Computed values

Within r2SCAN+SOC, monoclinic WTa4Se10 in Cm is found to have a DOS within ~0.4 eV of E_F of 0.406 states/eV per atom.